At the HSE12 level, CaZrCo₂ in P4/mmm (in the CaZrIr₂ lattice) (remark: doubtful) shows a lowest optical phonon at the zone centre (negative if imaginary) of 132.2 cm⁻¹. According to r²SCAN, Na₂MoO₂Te₂ in C2/c has a lowest optical phonon at the zone centre (negative if imaginary) of 31.09 cm⁻¹, a mean electronic relative permittivity of 4.512 and a long-wavelength refractive index (mean over directions) of 2.124. At the optB88-vdW level, hexagonal cadmium(II) telluride (ε_[0001] = -0.5%, uniaxial) shows a lowest optical phonon at the zone centre (negative if imaginary) of 26.61 cm⁻¹. At the PET-OMat-S (machine-learned potential) level, ordered MgSe₀.₈Te₀.₂ in R3m shows a lowest optical phonon at the zone centre (negative if imaginary) of 29.28 cm⁻¹. At the r²SCAN level, In2Ga2PSbAs2 in Pm (on the lattice of In2Al2PSbAs2) shows a lowest optical phonon at the zone centre (negative if imaginary) of 54.30 cm⁻¹. At the GGA-PBEsol level, Y₂SSeH₂ in P3̄m1 shows a lowest optical phonon at the zone centre (negative if imaginary) of 129.8 cm⁻¹, a mean electronic relative permittivity of 8.509, a long-wavelength refractive index (mean over directions) of 2.917 and a birefringence (extraordinary less ordinary index) of -0.107. At the BLYP level, ordered Mg₀.₂₅Hg₀.₇₅Te in P3m1 shows a lowest optical phonon at the zone centre (negative if imaginary) of 20.25 cm⁻¹. At the GGA-PBEsol level, NbTi₃Sb₂P₂ in P3m1 shows a lowest optical phonon at the zone centre (negative if imaginary) of 99.85 cm⁻¹. At the r²SCAN+D4 level, RbNaSe in P4/nmm shows a lowest optical phonon at the zone centre (negative if imaginary) of 61.51 cm⁻¹, a mean electronic relative permittivity of 3.556, a long-wavelength refractive index (mean over directions) of 1.886 and a birefringence (extraordinary less ordinary index) of -0.002. At the r²SCAN level, NiCuAg₃ in Cm (8 GPa) shows a lowest optical phonon at the zone centre (negative if imaginary) of 114.1 cm⁻¹. According to PBEsol+U, wurtzite zinc monoselenide has a lowest optical phonon at the zone centre (negative if imaginary) of 51.70 cm⁻¹, a mean electronic relative permittivity of 7.048 and a long-wavelength refractive index (mean over directions) of 2.655. Experimentally, ZnSe (F-43m) has a refractive index of 2.62 (average index, visible). Experimentally, ZnSe (cubic, F-43m) has an electronic permittivity of 5.9. At the r²SCAN level, HfTiN₂S in I4mm ((001) plane strained biaxially by -0.5%) shows a lowest optical phonon at the zone centre (negative if imaginary) of 58.72 cm⁻¹. At the GGA-PBEsol level, Ba2SrRuO6 in I4/m (-0.5% biaxial strain in the (001) plane) (remark: not the ground state) shows a lowest optical phonon at the zone centre (negative if imaginary) of 42.54 cm⁻¹. According to SG4, caesium azide (CsN₃) in R3̄m has a lowest optical phonon at the zone centre (negative if imaginary) of 89.89 cm⁻¹. At the GGA-PBEsol level, Rb2TeCl4I2 in I4/m shows a lowest optical phonon at the zone centre (negative if imaginary) of 29.61 cm⁻¹, a mean electronic relative permittivity of 3.922, a long-wavelength refractive index (mean over directions) of 1.980 and a birefringence (extraordinary less ordinary index) of 0.292. According to r²SCAN, CdHgZn2Te4 in Cm (+2% uniaxial strain along [100], other dimensions held) has a lowest optical phonon at the zone centre (negative if imaginary) of 25.59 cm⁻¹. According to PET-OMat-S (machine-learned potential), Ni2AgGa2 in P-3m1 (on the lattice of Pt2AgGa2) has a lowest optical phonon at the zone centre (negative if imaginary) of 80.49 cm⁻¹. At the r²SCAN level, silicon(IV) oxide (SiO₂) in Ibam (ε_[100] = -3.6%, uniaxial) shows a lowest optical phonon at the zone centre (negative if imaginary) of -39.81 cm⁻¹, a mean electronic relative permittivity of 2.398 and a long-wavelength refractive index (mean over directions) of 1.548. Measurements on unstrained SiO2 (amorphous) find an electronic permittivity of 2.1. Measurements on unstrained SiO2 (phase not stated) find a refractive index of 1.55 (mean index). At the r²SCAN level, Hf8Rh2AgAu in I4/mmm (-1% biaxial strain in the (110) plane) shows a lowest optical phonon at the zone centre (negative if imaginary) of 56.74 cm⁻¹. According to MACE-MPA-0 (machine-learned potential), SrAg2SiSTe3 in Cm has a lowest optical phonon at the zone centre (negative if imaginary) of 27.83 cm⁻¹. At the PET-OMat-S (machine-learned potential) level, SrCaTi₂N₄ in P4mm shows a lowest optical phonon at the zone centre (negative if imaginary) of 105.9 cm⁻¹. At the PET-OMAD-S (machine-learned potential) level, In2PSb in Cm shows a lowest optical phonon at the zone centre (negative if imaginary) of 33.18 cm⁻¹. At the r²SCAN level, MgCdHg₂Se₄ in P3m1 shows a lowest optical phonon at the zone centre (negative if imaginary) of 18.35 cm⁻¹, a mean lattice thermal conductivity at 300 K of 1.097 W/(m K), a lattice thermal conductivity across the c axis at 300 K of 1.369 W/(m K), a lattice thermal conductivity along the c axis at 300 K of 0.553 W/(m K) and a mean lattice thermal conductivity at 300 K with a single isotope of each element of 1.114 W/(m K). At the PET-OMat-S (machine-learned potential) level, Nb6Cu3Ag in Amm2 shows a lowest optical phonon at the zone centre (negative if imaginary) of 50.05 cm⁻¹. At the r²SCAN level, ZrNi₆Si₄ in P6̄m2 shows a lowest optical phonon at the zone centre (negative if imaginary) of 112.0 cm⁻¹. At the HSE06 level, Rb₂NaZnF₆ in Fm3̄m (in the K₂NaZnF₆ lattice) shows a lowest optical phonon at the zone centre (negative if imaginary) of -298.2 cm⁻¹. According to GGA-PBEsol, CdSiPAs in I2₁2₁2₁ has a lowest optical phonon at the zone centre (negative if imaginary) of 52.52 cm⁻¹, a mean lattice thermal conductivity at 300 K of 7.935 W/(m K) and a mean lattice thermal conductivity at 300 K with a single isotope of each element of 8.072 W/(m K). At the PET-MAD-S 1.6 (machine-learned potential) level, BAl3P3Sb in Pmm2 shows a lowest optical phonon at the zone centre (negative if imaginary) of 70.91 cm⁻¹. According to GGA-PBEsol, Ba₂RuTaO₆ in Fm3̄m has a lowest optical phonon at the zone centre (negative if imaginary) of 120.1 cm⁻¹. At the r²SCAN level, ordered AlP₀.₅Sb₀.₅ in R3m (3 GPa) shows a lowest optical phonon at the zone centre (negative if imaginary) of 43.31 cm⁻¹, a mean lattice thermal conductivity at 300 K of 25.29 W/(m K), a lattice thermal conductivity across the c axis at 300 K of 30.82 W/(m K) and a mean lattice thermal conductivity at 300 K with a single isotope of each element of 25.54 W/(m K). At the PET-OMAD-S (machine-learned potential) level, ZrTi₂Ag in P4/mmm shows a lowest optical phonon at the zone centre (negative if imaginary) of 94.48 cm⁻¹. At the GGA-PBEsol level, Al₂B₅N₆P in R3m ((0001) plane strained biaxially by +3%) shows a lowest optical phonon at the zone centre (negative if imaginary) of 110.9 cm⁻¹.